compound & method & interfacial energy per unit area (γ_int) [J/m2] \\
\hline
Na–GaAs (110) interface & r2SCAN meta-GGA & -0.727 \\
Lu–ZnTe (001) interface & r2SCAN meta-GGA & -1.73 \\
Hf–GaP (001) interface & r2SCAN meta-GGA & -1.46 \\
NbSi2–BP (001) interface & r2SCAN meta-GGA & 1.92 \\